* gas-phase reaction PH2(SiH3) → PH2 + SiH3: PBE0-D3(BJ) P-Si bond distance to the departing ligand in the reactant complex 2.255 Å, total Mayer-Wiberg bond order to the leaving ligand 1.02, relaxed force constant of the dissociating bond 190 N/m, Q_Bader(L), L = leaving ligand, reactant geometry 0.55 e, unrelaxed electronic dissociation energy 306 kJ mol⁻¹